Simulation summary

Task: estimate the r2SCAN on HSE06 geometries result for a complex of a substitutional Au atom and Mn in an interstitial position in c-Si (charge +1, spin 3/2, about C3v symmetry, nucleus: Mn with 9 Si at 2.51 to 2.77 Å and 1 Au at 2.57 Å, part of the defect and with the most spin) (remark: transition-metal guests' couplings missed their lab check; may be spin-contaminated; sensitive to the k-mesh; the orbital term is left out, and may be large).
Answer: isotropic part of the manganese-55 hyperfine interaction 7.78 MHz and A_aniso(⁵⁵Mn) (A∥ = A_iso + 2A_aniso) -4.60 MHz

Task: estimate the HSE06 result for Mn at the Y position in bixbyite Y₂O₃ (charge +1, spin 3/2, on the Y site with 6 O at a mean 2.28 Å, about S6 symmetry, nucleus: Mn with 6 O at 1.99 to 2.00 Å, part of the defect and with the most spin) (remark: transition-metal guests' couplings missed their lab check; the orbital term is left out, and may be large).
Answer: isotropic part of the manganese-55 hyperfine interaction -123 MHz and A_aniso(⁵⁵Mn) (A∥ = A_iso + 2A_aniso) 6.92 MHz

Q: What does PBEsol on HSE06 geometries give for Mn on Ga's site next to interstitial H in wurtzite GaN in P63mc (charge 0, spin 5/2, about C3v symmetry, nucleus: Mn with 1 H at 1.90 Å and 4 N at 2.00 to 2.46 Å, part of the defect and with the most spin) (remark: transition-metal guests' couplings missed their lab check; the orbital term is left out, and may be large)?
A: The isotropic part of the manganese-55 hyperfine interaction is 12.1 MHz and the A_aniso(⁵⁵Mn) (A∥ = A_iso + 2A_aniso) is -3.81 MHz.